compound, method, remark, result
Pnma SnSe(100) on F-43m ZnSe(110), r2SCAN+rVV10, -, work of separation 0.26 J/m²; shortest distance across 3.27 Å; interface dipole -0.07 eV
Rb2PtCl6 (100) (Fm-3m) on CdSe (10-10) (P63mc), r2SCAN+rVV10 with HSE06 band edges, -, valence offset (film less substrate) -1.17 eV; conduction offset (film less substrate) 0.38 eV
YIr contact to GaN (0001), r2SCAN, -, interface energy 0.85 J/m²
HfZn2 on H-terminated diamond(001), r2SCAN, -, interface energy 1.80 J/m²
Cr (110)–1L-arsenene interface, r2SCAN+rVV10 with HSE06 band edges, "this method failed a lab check: a barrier's change between two contacts, against spectra", electron barrier 0.865 eV; hole barrier 1.24 eV
a-Sc0.9Si0.1O1.55 in contact with Ge, r2SCAN with hybrid band edges, a learned potential made the glass; this method failed its lab check, electron barrier 2.88 eV; hole barrier 2.667 eV
BaPd (010) (Cmcm)/Si (110) (Fd-3m), r2SCAN+rVV10, -, shortest distance across 2.32 Å; interface dipole -2.92 eV
CdS (11-20) (P63mc)/HfO2 (001) (Pbca), r2SCAN+rVV10, -, work of separation 0.72 J/m²; shortest distance across 2.19 Å; interface dipole -0.56 eV
SrSn (010) (Cmcm)/InSe (0001) (R3m), r2SCAN+rVV10, -, shortest distance across 3.21 Å; interface dipole -1.85 eV
P63/mcm Sc5Si3(0001) on F-43m GaP(111)B, r2SCAN+rVV10, this method failed a lab check: work of separation, work of separation 2.55 J/m²
1L-MoxW1−xS2 (x = 0.75)/1L-HfS2, r2SCAN+rVV10 with HSE06 band edges, this method failed a lab check: barrier for holes, hole barrier from the lower sheet into the upper -0.701 eV
Pt3In contact to AlGaN2 (10-10), r2SCAN, -, interface energy 1.74 J/m²
AgInTe2 (110) (I-42d) on InGaSb2 (100) (P-4m2) [zincblende (110)], r2SCAN+rVV10, not checked against measurements, valence offset (film less substrate) -0.43 eV; conduction offset (film less substrate) 0.10 eV
a-Hf0.6Sc0.4O1.1N0.47 in contact with GaN, r2SCAN, a learned potential made the glass, insulator density 7.562 g/cm³; insulator's optical permittivity 5.111
P63/mmc ZrNi3(10-10) on C2/m MgMoO4(110), r2SCAN+rVV10 with HSE06 band edges, this method failed a lab check: a barrier's change between two metals on one substrate, electron barrier 1.02 eV; hole barrier 4.09 eV
F-43m BN(110) on F-43m InAs(110), r2SCAN+rVV10 with HSE06 band edges, -, valence offset (film less substrate) -1.91 eV; conduction offset (film less substrate) 3.59 eV
CoAl2O4 (111) (Fd-3m)/RbTmO2 (0001) (R-3m), r2SCAN+rVV10, -, work of separation 0.32 J/m²; shortest distance across 2.93 Å; interface dipole 3.18 eV
a-SrTiO3 in contact with 4H-SiC, r2SCAN with hybrid band edges, a learned potential made the glass; this method failed a lab check: barrier for electrons, electron barrier 0.018 eV
amorphous SiO2/largely crystalline HfO2 with an oxide layer of 50% Sn and 50% Zr, r2SCAN, a learned potential made the glass, threshold shift -0.092 V; added thickness 2.719 Å; energy per cation from its crystalline oxide 0.605 eV
Ge (111) (Fd-3m)/YF3 (101) (Pnma), r2SCAN+rVV10, -, work of separation 0.52 J/m²; shortest distance across 1.91 Å; interface dipole 0.67 eV
"Si3N4 (10-10) (P31c)/Al (110) (Fm-3m), which rearranged", r2SCAN+rVV10, an idealized interface; this method failed its lab check, inverse interface capacitance with relaxed ions 0.1 m²/F; added equivalent oxide thickness with relaxed ions 0.0 Å
Pd (111) in contact with rhombohedral perovskite-type LaAlO3 (10−14), r2SCAN+rVV10, -, spacing 1.90 Å
BaxSr1−xHfO3 (x = 0.5)/SrZrO3 heterostructure grown on LaIn0.5Y0.5O3(001), a dielectric-dependent hybrid with spin–orbit coupling, -, hole barrier from the first layer into the second 0.075 eV; calculated first layer's gap 5.946 eV; calculated second layer's gap 5.823 eV
1L-MoSeTe/1L-PdSe2, HSE06 with r2SCAN's spin-orbit shift, -, calculated lower sheet's gap 2.252 eV; calculated upper sheet's gap 1.592 eV